1. low-density a-InGaZnO4 (ρ = 4.75 g/cm³), In atom (neighbours O at 2.09, 2.10, 2.15, 2.19 and 2.23 Å; nearest metal Ga at 2.99 Å; 4.68 Å from the defect) at an O vacancy holding one H (charge 0; as H on metal; the missing O was bonded to 1 In, 1 Ga and 1 Zn; nearest metals Zn at 1.7 Å, Ga at 1.9 Å, In at 2.8 Å, Ga at 3.2 Å and Zn at 3.7 Å): HSE06 on r2SCAN geometries (remark: not checked against measurements; a learned potential made the glass; it may ionize in a larger cell; this method's Ga and In couplings were 30 to 70% too small in two measured radicals; the isotropic part lacks core polarization; this form is never the stable one in HSE06) Fermi contact term for ¹¹⁵In 219 MHz, principal value of A(¹¹⁵In) with the smallest magnitude 218 MHz, ¹¹⁵In A-tensor principal value (middle by absolute value) 218 MHz, ¹¹⁵In hyperfine coupling tensor principal component (largest in magnitude) 221 MHz